Task: estimate the r2SCAN meta-GGA result for Ca4HfAs4 in Cm.
Answer: formation enthalpy -1.32 eV/atom

Task: estimate the r²SCAN+U+rVV10 result for Cr2OCl4 in C2/m.
Answer: formation enthalpy -1.48 eV/atom

Task: estimate the r2SCAN meta-GGA result for GaSi in P1̄.
Answer: formation enthalpy 0.04 eV/atom

Q: What does r²SCAN+rVV10 give for HfSn2O6 in P21/c?
A: The formation enthalpy is -2.56 eV/atom.

Q: What does r²SCAN+rVV10 give for AlGeSe in P3̄m1?
A: The formation enthalpy is -0.58 eV/atom.

Task: estimate the r2SCAN meta-GGA result for Ti₅ScN₆ in C2/m.
Answer: formation enthalpy -1.98 eV/atom

Q: What does r2SCAN meta-GGA give for NiGe₄ in Cmmm (spin-paired calculation)?
A: The formation enthalpy is 0.26 eV/atom.

Q: What does r2SCAN meta-GGA give for La2Pd3Ge in R-3m?
A: The formation enthalpy is -0.81 eV/atom.

Q: What does r²SCAN+rVV10 give for SnIn₂O₂ in I4/mmm?
A: The formation enthalpy is -1.21 eV/atom.

Task: estimate the r2SCAN meta-GGA result for WPt₂O₅ in Pm.
Answer: formation enthalpy -1.31 eV/atom

Task: estimate the r²SCAN+rVV10 result for KHgP in P63/mmc.
Answer: formation enthalpy -0.39 eV/atom

Q: What does r²SCAN+rVV10 give for WSnHfSe₆ in P1?
A: The formation enthalpy is -0.83 eV/atom.

Task: estimate the r2SCAN meta-GGA result for Sn₃Ga₂Sr in Pnma.
Answer: formation enthalpy -0.35 eV/atom

Task: estimate the r²SCAN+rVV10 result for SnCu₄Te₄ in P2/m.
Answer: formation enthalpy -0.10 eV/atom

Task: estimate the r2SCAN meta-GGA result for TaGa₂O₅ in P2₁/c (spin-paired calculation).
Answer: formation enthalpy -2.43 eV/atom

Task: estimate the r2SCAN meta-GGA result for PdYAs in Pnma.
Answer: formation enthalpy -1.31 eV/atom

Q: What does r2SCAN meta-GGA give for W₂TaGe in P4₂/mmc?
A: The formation enthalpy is -0.02 eV/atom.

Q: What does r²SCAN+rVV10 give for Ag3Sn5Bi2 in P3m1?
A: The formation enthalpy is 0.03 eV/atom.

Q: What does r2SCAN meta-GGA give for In₃ScO₃ in P3̄m1?
A: The formation enthalpy is -1.98 eV/atom.

Task: estimate the r2SCAN meta-GGA result for In₂AuZr₂ in I4₁/amd.
Answer: formation enthalpy -0.46 eV/atom

Task: estimate the r2SCAN meta-GGA result for Al₂Si in P2₁/m (spin-paired calculation).
Answer: formation enthalpy 0.10 eV/atom

Q: What does r2SCAN meta-GGA give for HfCu₂O₃ in C2?
A: The formation enthalpy is -2.08 eV/atom.

Task: estimate the r²SCAN+rVV10 result for BSe in R3̄m.
Answer: formation enthalpy -0.23 eV/atom

Task: estimate the r2SCAN meta-GGA result for Mo3BN5 in P-3.
Answer: formation enthalpy -0.64 eV/atom

Q: What does r2SCAN meta-GGA give for BiGaZr₅ in Pm?
A: The formation enthalpy is -0.41 eV/atom.

Q: What does r2SCAN meta-GGA give for Mn₂Mo₂C in Fd3̄m?
A: The formation enthalpy is 0.04 eV/atom.

Q: What does r2SCAN meta-GGA give for RuCa₃ in C2/m?
A: The formation enthalpy is 0.01 eV/atom.

Task: estimate the r²SCAN+rVV10 result for In₂Cu₃Sb₄ in P4̄2m.
Answer: formation enthalpy 0.14 eV/atom

Q: What does r²SCANh give for triplite-type LiFeSO₄F?
A: The formation enthalpy is -1.97 eV/atom.

Q: What does r2SCAN meta-GGA give for CaSn2O4 in Imma?
A: The formation enthalpy is -2.07 eV/atom.

Task: estimate the r2SCAN meta-GGA result for MgCdZnO3 in P21/m.
Answer: formation enthalpy -1.86 eV/atom

Q: What does r2SCAN meta-GGA give for Zn₂La₂BN₃ in Pmmn?
A: The formation enthalpy is -0.96 eV/atom.